crystal & space group & method & ΔH$_{f}$ [eV/atom] \\
\hline
Ca$_{2}$Pt$_{3}$AuAl$_{4}$ & P$\bar{4}$m2 & r²SCAN & -0.99 \\
double perovskite Ba$_{2}$HoRuO$_{6}$ & - & r²SCAN & -2.78 \\
Sc4CoCu2Zn & R-3m & r²SCAN & -0.30 \\
HgSnSe & R3m & r²SCAN+rVV10 & -0.12 \\
Ca2ZnBi2 & P21/c & r²SCAN+rVV10 & -0.78 \\
CuGaAl & P4$_{2}$/mmc & r²SCAN & -0.16 \\
CaMnTi(PO$_{4}$)$_{3}$ & Cc & r²SCAN+U & -2.77 \\
Tl2SrNb2O7 & C2/m & r²SCAN+rVV10 & -2.58 \\